| Formula | Symmetry | Case | Theory | Shortest S-C distance [Å] | Shortest S-Ta distance [Å] | Distance of S from the nearest ideal C site [Å] | Length of S's hop [Å] |
|---|---|---|---|---|---|---|---|
| cubic TaC | Fm-3m, no. 225 | S_i diffusion, at rest S takes a site of C and pushes that atom out, at the highest saddle for diffusion in three dimensions, S next to 4 C and 3 Ta | r2SCAN | 1.77 | 2.23 | 1.55 | 1.68 |